Calculated properties

Within r²SCAN, the (01-15) surface of SrAgTiTaO6 [R3] (remark: may be polar) is found to have a surface energy of 1.34 J/m².

Within r²SCAN, a dilute Cu solute in TiW4 [I4/m] is found to have a heat of solution of Cu of 1.60 eV, a heat of solution of Cu at saturation of 1.95 eV, a change of volume by one atom of Cu of -2.6 Å³ and an excess of the heat at saturation over that from the element of 0.35 eV.

Within r²SCAN, Pt2GeSi [Pmc21] is found to have a density of 12.92 g/cm³, an energy above competing phases of 10 meV/atom, a cohesive energy of 5.56 eV/atom and a states at Fermi level of 0.23 per eV per atom.

Bi3TeS2 [P-3m1] was studied in r2SCAN+rVV10, where its bulk modulus equals 33 GPa.

In2Sc3Ag2Li3O10 [P-3m1] was studied in r²SCAN, where its calculated band gap equals 2.56 eV.

Within r²SCAN, AlSc3 [P4/mmm] is found to have a net magnetic moment of 0.00 μB per atom.

Ag2KSbS4 [I222] was studied in r2SCAN+rVV10, where its density equals 4.25 g/cm³ and its cohesive energy equals 3.26 eV/atom.

GdLiK2H6 [Fm-3m] was studied in r2SCAN+rVV10, where its density equals 2.64 g/cm³, its energy above competing phases equals 169 meV/atom and its cohesive energy equals 2.51 eV/atom.